Os on Al's site in α-Al2O3 (R-3c) (charge +3, spin 1, about C1 symmetry, nucleus: Os with 6 O at 1.83 to 1.96 Å, part of the defect and with the most spin) was studied in DD-PBE0 on HSE06 geometries, where its net spin on the atom (in its Voronoi cell) equals 1.345 electrons. An interstitial Cu atom adjacent to a substitutional La impurity at the Hf site (Cu$_{i}$–La$_{Hf}$) in monoclinic HfO$_2$ (charge +1, spin 1/2, about C1 symmetry, nucleus: Hf with 7 O at 2.05 to 2.23 Å and 1 Cu at 2.56 Å, 2.56 Å from the atom with the most spin) was studied in r2SCAN on HSE06 geometries, where its net spin on the atom (in its Voronoi cell) equals -0.006 electrons.